Simulation summary

We ran PBEsol+D3(BJ) on the (110) surface of zinc-blende BP (F-43m) (8.0 Å film) and found that its VBM depth below vacuum is 5.65 eV.
When a V_Au (q = 0) center in Ba₂PtAuAs₂ (No. 187) (24-atom host supercell, chemical potentials taken from the elemental phases) is calculated with DFT (PBEsol), the energy of formation is 1.26 eV.
When In₃Ga₂P₄As (No. 160) is calculated with DFT (PBE), the lowest Γ-point phonon frequency excluding acoustic modes (imaginary reported as negative) is 37.19 cm-1.
When ZrHfTi₂O₈ (No. 21) is calculated with DFT (PBE), the formation energy is -3.27 eV atom⁻¹.
When LaLuY₂N₃F₃ (No. 6) is calculated with PET-MAD-S 1.6 (machine-learned potential), the formation energy is -2.76 eV atom⁻¹.
We ran DFT (PBEsol) on a slab cut parallel to the (0001) plane of Nb₂Mn (~11 Å thick ({111} of the parent cubic lattice)) and found that its vacuum work function is 3.51 eV.
When the (100) surface of orthorhombic palladium monogermanide (8.8 Å thick layer) is calculated with DFT (PBE), the surface energy σ is 1.24 J/m².
We ran PET-MAD-S 1.6 (machine-learned potential) on a Si_Al center (next to 6 Ni) in PtNi₂CuAl₆ (No. 156) (sublattice concentration 1/18) and found that its substitution energy E_sub is 0.46 eV.